First-principles data

| formula | symmetry | functional | average Bader volume per Hf atom [Å³] | average Bader volume per C atom [Å³] | average Bader volume per P atom [Å³] | average Bader volume per N atom [Å³] |
|---|---|---|---|---|---|---|
| Hf4CP2N | P-3m1 | r²SCAN | 12.2 | 14.7 | 21.1 | 12.9 |